Computed values

r2SCAN run on a-In–Ga–Zn–O with cation ratio In:Ga:Zn = 4:1:1, In atom (with a share of the trapped electrons; neighbours O at 2.05, 2.09, 2.41 and 2.50 Å; nearest metal In at 2.86 Å; 4.44 Å from the defect) at interstitial H (charge -1; as a hydroxyl; nearest metals Zn at 2.4 Å, In at 2.6 Å, In at 2.7 Å, In at 3.0 Å and In at 3.3 Å) (remark: not checked against measurements; a learned potential made the glass; metals trap two of the electrons, and in HSE06 such forms are almost never as stable as charge +1; includes a lasting rearrangement of the glass; without the cell's charged background, about 0.2 eV higher per unit of positive charge; with the core hole its sign may differ) finished: initial-state chemical shift of the In 1s binding energy from its mean in the defect-free film = 0.06 eV, initial-state chemical shift of the In 1s XPS binding energy from the same atom's defect-free value = 0.34 eV
r2SCAN run on Cu diffusion along the coincidence interface of Ru(0001) with O-terminated α-quartz SiO2(0001), matched at 13:4 surface cells, rotated by 13.9°, SiO2 strained by -0.9% and -0.9% (remark: this method missed its lab check; an idealized interface) finished: segregation energy from the Ru lattice interior, most stable bulk site as reference (negative = stable segregation) = -0.95 eV
r2SCAN+rVV10 run on cation-deficient wurtzite ZnO with 2.08% of cation sites vacant to compensate Y on 4.17% of cation sites, relaxed lattice parameters and positions (zero stress), one Zn45Y2O48 SQS, no configurational averaging finished: average Bader charge per Zn atom = 1.28 e, average Bader charge per Y atom = 2.19 e, average Bader charge per O atom = -1.30 e
harmonic transition-state theory on RPBE//rev-vdW-DF2 run on surface step SiClCH3* → CH3* + SiCl* on molybdenum/silicon-terminated tetragonal MoSi2(110) finished: log10 k_fwd (s⁻¹) at 200 °C = 2.2, log10 k_fwd (s⁻¹) at 300 °C = 4.0, log10 k_fwd (s⁻¹) at 400 °C = 5.3, base-10 logarithm of the per-site reverse rate constant in s⁻¹ at 300 °C and unit coverages = 8.9
r2SCAN run on hexagonal lanthanum(III) oxide, point defect Al_La, charge +1, C1 but nearly Cs symmetry, local vibrational mode: the highest of 4 finished: fraction of the mode's kinetic energy localized on the defect's Al atom = 0.40, proportion of the vibrational mode's kinetic energy carried by an O neighbour 1.80 Å away from the Al of the defect (greatest share of 3 such neighbours) = 0.25, fraction of the mode's kinetic energy on an O atom 1.80 Å from the defect's Al (2nd largest fraction among 3 such atoms) = 0.17, fractional contribution to the mode's kinetic energy from the 3rd largest contributor of 3 oxygen atoms 1.80 Å from the defect's aluminum = 0.12, angle between the c axis and the displacement of the defect Al atom = 86 deg
HSE06-D3(BJ)//r2SCAN+rVV10 run on a-Si2N2O slab carrying 1.7 NH2, 3.4 OH and 3.4 NH per nm² of surface, etch step (*NH)2(*O)SiF + HF(g) + H2O(g) → (*NH)(*O)SiF2 + *NH2 + H2O(g) (HF breaking the Si-N back bond, with H2O as the proton's relay), reactant geometry at the Si center: r(Si-F) = 1.59 Å, r(Si-O) = 1.64 Å, r(Si-N) = 1.69, 1.71 Å, the 1.71 Å bond dissociates, in-plane cell area 1.18 nm² (remark: not checked against measurements; a proton is already shared or passed in the adsorbed state; one patch of a glass that a learned potential made; one site of one small amorphous model; the surface is metastable, as it has a lower form) finished: E_coads (both molecules before reaction, negative when bound) = -1.49 eV
r2SCAN run on a-In–Ga–Zn–O with cation ratio In:Ga:Zn = 5:1:6, In atom (neighbours O at 2.04, 2.08, 2.14, 2.20 and 2.27 Å; nearest metal Zn at 3.19 Å; 5.29 Å from the defect) at an O vacancy (charge +1; the missing O was bonded to 2 In and 2 Zn; nearest metals Zn at 2.1 Å, In at 2.1 Å, Zn at 2.2 Å, In at 2.3 Å and Ga at 3.7 Å) (remark: not checked against measurements; a learned potential made the glass; the structure isn't a minimum in HSE06; it may ionize in a larger cell; this method's Ga and In couplings were 30 to 70% too small in two measured radicals; the isotropic part lacks core polarization; this form is never the stable one in HSE06) finished: isotropic hyperfine constant A_iso of ¹¹⁵In = 99.0 MHz, weakest principal hyperfine coupling to the indium-115 nucleus = 97.0 MHz, A_mid(¹¹⁵In) (hyperfine principal value of intermediate magnitude) = 98.0 MHz, principal ¹¹⁵In hyperfine coupling constant of greatest magnitude = 102 MHz
r2SCAN on r2SCAN+rVV10 geometries run on clean (-111)-oriented monoclinic ZrO2 surface, surface O atom (bonded to 2 Zr, and to Co of the adsorbate; level with the adsorbate-free surface's top heavy atom) beside reacted dicobalt hexacarbonyl tert-butylacetylene (rearranged), adsorption density 0.75 nm⁻² (remark: other products may be lower) finished: Bader charge on O in the ground state = -1.22 e, QTAIM charge of O in the presence of the core hole, including the hole's charge = -0.78 e
ωB97M-V/SMD//B3LYP-D4 run on cleavage of the Si-O bond of Si(OH)3-OPO(OH)2, a phosphosilicate-glass cluster model, by H2O with the help of NH3, in aqueous solution, 3 additional explicit water molecules, 1 M etchant, associative mechanism (remark: this method missed its lab check) finished: activation free energy at 25 °C (largest rise from the reactants or any earlier minimum) = 50.3 kJ mol⁻¹, lg(k/s⁻¹) per bond from Eyring theory at 25 °C and c(etchant) = 1 mol/L = 4.0
PBEsol ΔSCF on r2SCAN+rVV10 geometries run on amorphous InGaZnO4 surface at a coverage of 6.9 OH per nm², surface O atom (bonded to H and Ga, and to Ti of the adsorbate; 1.2 Å below the adsorbate-free surface's top heavy atom) beside the adsorbed product of the step O-TiCl3* + H2O → O-TiCl2(OH)* + HCl (earlier: TiCl4 binds at O-H and loses Cl as HCl), adsorption density 0.86 nm⁻² (remark: its lab check passed, but had no case like this; one small patch, and a learned potential made the glass; the surface is metastable, as it has a lower form; the product may have lower forms) finished: O 1s binding energy (referenced to the vacuum level of the adsorbate-free surface, calibrated to one measured line) = 536.51 eV, O 1s core-level shift with respect to the substrate line = 1.87 eV
r2SCAN+rVV10 run on polar Pca2₁ ZrO2 containing Gd on 12.5% of cation sites together with compensating O-site vacancies on 3.12% of O sites, (001)-oriented film, ε = +2% (biaxial), one Zr28Gd4O62 special quasirandom structure, monodomain, x1 along the long cell axis, x3 along P referenced to fluorite (remark: not checked against measurements; a more distorted form of the stress-free polar phase is lower) finished: elastic modulus C11 = 263 GPa, elastic modulus C22 = 328 GPa, elastic modulus C33 = 332 GPa, elastic modulus C23 = 112 GPa, elastic modulus C13 = 88 GPa, elastic modulus C12 = 87 GPa
DD-RSH-CAM run on rhombohedral bismuth triselenide, point defect Ta_i (remark: this charge state isn't settled) finished: nearest-neighbour distance d_NN of Ta (neighbour: Se), charge +5 = 2.58 Å, nearest-neighbour distance d_NN of Ta (neighbour: Se), charge +4 = 2.59 Å, nearest-neighbour distance d_NN of Ta (neighbour: Se), charge +3 = 2.62 Å
r2SCAN run on a-In–Ga–Zn–O with cation ratio In:Ga:Zn = 1:3:2, Ga atom (bonded to 4 O; 2.78 Å from the defect) at interstitial H (charge +1; as a hydroxyl; nearest metals Zn at 2.3 Å, In at 2.6 Å, Ga at 2.8 Å, Zn at 2.9 Å and Ga at 2.9 Å) (remark: not checked against measurements; a learned potential made the glass; includes a lasting rearrangement of the glass; without the cell's charged background, about 0.2 eV higher per unit of positive charge; with the core hole its sign may differ) finished: initial-state chemical shift of the Ga 1s binding energy from its mean in the defect-free film = 0.20 eV, initial-state chemical shift of the Ga 1s XPS binding energy from the same atom's defect-free value = 0.01 eV
PBEsol on r2SCAN geometries run on F-terminated Si(100)-(2×1) (one F per dimer atom), one impact of a neutral 5 eV H atom, normal incidence, aim point 0.1 Å from the highest-lying Si, line–atom distances 0.59 Å (F, 1.5 Å above top) and 0.10 Å (Si, at top), 0 K slab, at the peak of the force on the projectile (remark: not checked against measurements; one trajectory, not a mean) finished: PE vs. resting slab + distant projectile = 2.98 eV
r2SCAN+rVV10 run on Ti-for-Mo substitution in a suspended 2H Janus MoSSe monolayer (remark: such values missed their lab check) finished: (+/0) charge transition level above the VBM = -0.15 eV, (+/0) charge transition level below the CBM = 1.81 eV, ε(+1/0) vs. vacuum = -6.03 eV, (0/−) charge transition level above the VBM = 0.70 eV, (0/−) charge transition level below the CBM = 0.97 eV, ε(0/-1) vs. vacuum = -5.18 eV
PBE0-D3(BJ)/SMD//B3LYP-D4 run on OH⁻-induced splitting of the Hf–N bond in the oxidized hafnium nitride surface model HfF3-NHHf(OH)3 under aqueous conditions, 3 additional explicit water molecules, 1 M etchant, hydrolysis (remark: this method missed its lab check; the metal has fewer neighbors than in many solids, so may react far more easily than its film; the metal may hold too few waters; ωB97M-V's barriers on metals are below measured ones; forms with a further bridge, which can be much lower, were left out) finished: activation free energy at 25 °C (largest rise from the reactants or any earlier minimum) = 79.9 kJ mol⁻¹, lg(k/s⁻¹) per bond from Eyring theory at 25 °C and c(etchant) = 1 mol/L = -1.2
r2SCAN run on Σ51 (551)[1-10] symmetric tilt grain boundary in fcc Cu, boundary-normal tension at 0 K under lateral constraint, 48-site bicrystal (narrowest 2.5 Å across), GB-to-GB distance 12 Å, 450 eV cutoff energy, strain relative to the clean cell's length (remark: a rearranged structure's, as its atoms slid first) finished: d(Cu–Cu) of the most-stretched pair at the stress maximum = 3.80 Å, radius of the biggest void at the stress peak, to the nearest nucleus = 2.2 Å, largest shear offset between neighbouring atoms at the highest stress = 1.1 Å
r2SCAN with semicore states run on amorphous In-Ga-Zn oxide (In:Ga:Zn = 3:1:1), In atom (bonded to 6 O at 2.15 to 2.41 Å), defect-free, quenched sample 7 (remark: such values missed their lab check, which had only other elements; a learned potential made the glass) finished: QCC C_Q for In-115 = 219 MHz
r2SCAN+rVV10//rev-vdW-DF2 run on the reaction Ru(EtCp)(dmpd)* → Ru(EtCp)* + dmpd* on Ru(0001) precovered with 3.8 NH per nm², 1.59 nm² cell, dmpd: 2,4-dimethylpentadienyl (remark: the same calculation in rev-vdW-DF2 missed its lab check on clean surfaces' barriers; the barrier may be too high, as the path starts above the reactants' lowest state; the path may rise further; only an estimate, as no saddle converged) finished: E_a from the adsorbed reactant = 1.58 eV, apparent activation barrier, referenced to the gas-phase reactant = 0.35 eV
HSE06 on r2SCAN+rVV10 geometries run on polar Pca2₁ ZrO2 containing Zn on 3.12% of cation sites together with compensating O-site vacancies on 1.56% of O sites, polar-phase (001) in-plane lattice, ε_∥ = 0%, this phase in its lowest-energy epitaxial orientation, single quasirandom Zr31ZnO63 supercell (remark: not checked against measurements) finished: calculated energy band gap (counting any defect levels) = 5.04 eV
r2SCAN+rVV10 run on pristine TiN (100) facet, Si atom (in C3H9Si; bonded to 3 C, and to N of the surface) of the adsorbed product of the step SiMe3(NHSiMe3) → SiMe3* + NHSiMe3*, adsorption density 0.86 nm⁻² (remark: the program warned about the relaxation's electronic state; the product may have lower forms) finished: distance from Si to its nearest bonded C neighbour = 1.88 Å, maximum Si–C bond length = 1.90 Å, Si–N bond length to the surface = 1.75 Å, Δz above the uppermost heavy atom of the adsorbate-free surface = 2.0 Å
r2SCAN run on CdTe (F-43m), in biaxial tension in (110), equal strains in the plane, free along its normal finished: M_biaxial (small-strain limit) = 66 GPa
LAK on r2SCAN geometries run on amorphous In-Ga-Zn oxide (In:Ga:Zn = 3:2:1), H atom (of a hydroxyl; nearest O at 0.999 and 1.68 Å; its O has Zn at 2.08 Å (which has 4 O), In at 2.15 Å (6 O), In at 2.32 Å (6 O)) at interstitial H (charge +1; as a hydroxyl; nearest metals In at 2.5 Å, Zn at 2.5 Å, Zn at 2.8 Å, In at 2.9 Å and In at 3.0 Å) (remark: such values missed their lab check, which had only other elements; a learned potential made the glass) finished: nuclear quadrupole coupling constant C_Q of ²H = 0.199 MHz, asymmetry parameter η of the electric field gradient tensor = 0.07
r2SCAN+rVV10 run on isolated Zn adatom on clean β-Si3N4(0001) (remark: this method missed its lab check on barriers; a lower route may have been missed; the adatom is metastable, as it's lower once it enters or rearranges the surface; it may sink or react before it hops; it lies within the top layers, so is no ordinary adatom; relaxed in another spin state, of nearly the same energy; assumes that the spin changes freely along the path; the surface is metastable, as it has a lower form) finished: E_d (hopping, easiest direction) = 1.524 eV
DD-r2SCAN run on β-gallia, vanadium replacing Ga, ground-state structure at each charge state q (remark: the supercell may bias an open shell's anisotropy; not checked against measurements) finished: slope of defect formation energy vs. (001) biaxial tensile strain, charge state +1, Fermi level at VBM = 27 meV/%, dE_f/dε (uniaxial stress ∥ [100], tensile ε > 0, q = +1, E_F = E_VBM) = 21 meV/%
r2SCAN+rVV10 run on wurtzite Al0.75Y0.25N(0001) capacitor with Zr-terminated ZrB2(0001) electrodes under short-circuit boundary conditions, 8 cation planes thick, ordered alloy with zigzag chains of the rarer cation, AlB2-type ZrB2 strained to fit the film, abrupt single-domain model, at the interface that the polarization points away from (remark: not checked against measurements; the electrode is strained by up to 5.6%) finished: areal number density of film N to electrode Zr contacts = 32.2 per nm², minimum distance between N in the film and Zr in the electrode = 2.39 Å, average N–Zr contact length (N in the film, Zr in the electrode) = 2.55 Å, areal number density of film Al to electrode Zr contacts = 24.2 per nm², minimum distance between Al in the film and Zr in the electrode = 3.00 Å, average Al–Zr contact length (Al in the film, Zr in the electrode) = 3.02 Å
HSE06-D3(BJ)//r2SCAN+rVV10 run on H-terminated Ge(100)-(2×1) (one H per dimer atom), etch step (*Ge)2GeH2 → the surface without it + GeH2(g) (GeH2 leaving; once the site has reacted with 1 H2), simulation box with 1.28 nm² in-plane area (remark: r2SCAN+rVV10 missed its lab check on barriers; a lower path may exist; no saddle was found) finished: E_act = 4.15 eV
transition-state theory with Eckart tunneling on PBE0-D3(BJ)//ωB97X-D3(BJ) run on gas-phase protolysis Mo((CH3)3CN)2Cl2 + N2H4 → Mo((CH3)3CN)2(NH2NH)Cl + HCl (remark: the same calculation in ωB97M-V missed its lab check on rates) finished: log10 of the bimolecular rate constant in cm³/(molecule·s) at 100 °C (high-pressure limit) = -18.1, log10 of the bimolecular rate constant in cm³/(molecule·s) at 200 °C (high-pressure limit) = -17.3, log10 of the bimolecular rate constant in cm³/(molecule·s) at 300 °C (high-pressure limit) = -16.8, log10 of the bimolecular rate constant in cm³/(molecule·s) at 400 °C (high-pressure limit) = -16.4
HSE06 on r2SCAN+rVV10 geometries run on calcium- and titanium-codoped wurtzite AlN, with 16.7% and 16.7% of cation sites occupied, respectively, (0001) epitaxial film, biaxial strain of +3%, alloy modelled by one Al32Ca8Ti8N48 SQS, spatially uniform P reversal passing through hexagonal BN-like layers finished: calculated energy band gap (at the transition state) = 1.47 eV
HSE06//r2SCAN+rVV10 run on F-substituted α-Al2O3(1-102) (initially bare, 1.6 O replaced per nm², 2 F per replaced O), periodic surface cell, 1.22 nm² in area (remark: a rebuilt layer, which a real surface needn't reach) finished: valence band maximum of the slab's upper half relative to vacuum = -8.19 eV, E_CBM − E_vac for the slab's top half = -2.01 eV
PBEsol + non-self-consistent spin-orbit coupling on rescaled r2SCAN geometries run on W2N (ditungsten nitride) (I4_1/amd), freestanding 1.18 nm thick membrane with (001) surface orientation, made, 18-layer slab, W termination on both surfaces, cleavage plane 0.14 Å above the next N plane, 300 K, transport along the higher-conductance in-plane ⟨100⟩ direction (remark: not checked against measurements) finished: ballistic conductance per unit width at E − E_F = -0.2 eV = 10.3 G₀/nm, ballistic conductance per unit width at E − E_F = -0.1 eV = 11.2 G₀/nm, ballistic conductance per unit width at E − E_F = +0.1 eV = 10.7 G₀/nm, ballistic conductance per unit width at E − E_F = +0.2 eV = 10.3 G₀/nm
r2SCAN molecular dynamics run on fluorinated bixbyite In2O3(111), with 10.1 F per nm², recoil ejection of O from the surface, O atom 1.27 Å below the topmost atom, with 3 O-In bonds to the surface, recoil along the outward surface normal, 1.78 nm² cell, 0 K (remark: not checked against measurements) finished: est. post-escape outward K.E. of O (recoil energy 7.199 eV) = 0.16 eV, est. post-escape outward K.E. of O (recoil energy 9.386 eV) = 2.58 eV